{"formula": "Sr₀.₈Y₀.₂O₁.₁/GaN", "xc": "r2SCAN", "remark": "a learned potential made the glass", "insulator density [g/cm3]": 4.396, "high-frequency dielectric constant of the insulator": 3.366}
{"formula": "K₂CrCO₇P", "sg": "P2₁/m, no. 11", "xc": "r2SCAN + spin-orbit coupling", "anisotropy constant K [MJ/m³]": 0.035, "MCA energy [meV per magnetic atom]": 0.038}
{"formula": "gadolinium phosphide GdP₅", "sg": "P2₁/m, no. 11", "xc": "r2SCAN + spin-orbit coupling", "μ_orb of Gd (spins ∥ [0.08 0 1]) [μ_B]": 0.014, "orbital magnetic moment of gadolinium with spins along the b axis [μ_B]": 0.010}
{"formula": "Sr-La-Pt compound SrLaPt₂", "sg": "P2₁/m, no. 11", "xc": "r2SCAN", "asymmetry parameter η of the La EFG tensor": 0.50}
{"formula": "RbHB₂P₂O₉", "sg": "P2₁/c, no. 14", "case": "300 K", "xc": "r2SCAN", "anharmonic phonon linewidth as a percentage of phonon frequency (weighted by heat capacity)": 2.2}
{"formula": "SnZnCu₂SeS₃", "sg": "P1, no. 1", "case": "N replacing Se", "xc": "HSE06", "E(-1/0) - E_VBM [eV]": 0.27, "E_CBM - E(-1/0) [eV]": 0.89}
{"formula": "bismuth copper sulfide BiCu₃S₃", "sg": "P2₁2₁2₁, no. 19", "case": "structure relaxed at the r²SCAN level", "xc": "G0W0 from HSE06", "calculated electronic band gap [eV]": 1.88, "experimental value": "band gap 1.2 eV (indirect, approximate, optical absorption)"}
{"formula": "yttrium iridium platinum carbide Y₂IrPtC", "sg": "P4/mmm, no. 123", "xc": "r2SCAN", "electric field gradient V_zz at Pt [×10²¹ V/m²]": 4.80, "asymmetry parameter η of the Pt EFG tensor": 0.00}